ordered MoSe1.5S0.5 (P3m1), sulfur on the molybdenum site (SMo), site 1a at 0 0 0, in the growth that favours it most; r2SCAN+rVV10 with HSE06 band edges (remark: further charges may be stable); formation energy (E_F = E_g/2): 3.60 eV